Calculated properties

Within DD-PBE0 on HSE06 geometries, a pair made of Al at the Ge position and P at the Ge position in quartz-type GeO$_{2}$ (charge +1, spin 1/2, about C1 symmetry, nucleus: Ge with 4 O at 1.72 to 1.83 Å, 1.83 Å from the atom with the most spin) (remark: HSE06, which gave the structure, may spread the hole too far; the isotropic part lacks core polarization) is found to have an isotropic ⁷³Ge hyperfine constant of 13.7 MHz and a ⁷³Ge anisotropic hf coupling A$_{aniso}$ (A∥ = A$_{iso}$ + 2A_aniso) of 0.44 MHz.